Computed values

- orthorhombic W$_{2}$S$_{3}$Te in Pmn2$_{1}$: rev-vdW-DF2 computed largest gap near E$_{F}$ 0.771 eV, computed E$_{LUMO}$ − E$_{HOMO}$ 0.771 eV
- cubic Zr$_{3}$SiO$_{8}$ in P$\bar{4}$3m: HSE06@PBE computed largest gap near E$_{F}$ 6.005 eV, computed E$_{LUMO}$ − E$_{HOMO}$ 6.005 eV
- coesite (SiO2) in C2/c, neutral O vacancy (site 3 of 5), 24-atom cell: HSE06@PBE computed largest gap near E$_{F}$ 5.714 eV, computed E$_{LUMO}$ − E$_{HOMO}$ 5.714 eV [observed: undoped SiO2 (phase not stated): band gap 9.0 eV (indirect)]
- tetragonal scheelite BiVO4 in I41/a, Cl substituting for O, 12.5% Cl: r2SCAN+rVV10 computed largest gap near E$_{F}$ 1.722 eV, computed E$_{LUMO}$ − E$_{HOMO}$ 1.097 eV
- 3R-AlCuO$_{2}$, Hg at the Cu position (Hg$_{\mathrm{Cu}}$), 1/7 substitution: PW91 computed largest gap near E$_{F}$ 0.836 eV, computed E$_{LUMO}$ − E$_{HOMO}$ 0.000 eV
- MgCd4ZnSe6 in Pm, Te substituting for Se (site 2 of 6), 1 in 12: HSE06@PBE computed largest gap near E$_{F}$ 1.640 eV, computed E$_{LUMO}$ − E$_{HOMO}$ 1.640 eV
- double perovskite Cs2AgInF6 in Fm-3m: PBEsol0 computed largest gap near E$_{F}$ 4.652 eV, computed E$_{LUMO}$ − E$_{HOMO}$ 4.652 eV
- monoclinic Al$_{3}$Ga$_{4}$As$_{7}$ in Cm, Si at the Al position (Si$_{\mathrm{Al}}$) (site 2 of 3), 1/6 substitution: DFT (PBEsol) computed largest gap near E$_{F}$ 0.474 eV, computed E$_{LUMO}$ − E$_{HOMO}$ 0.000 eV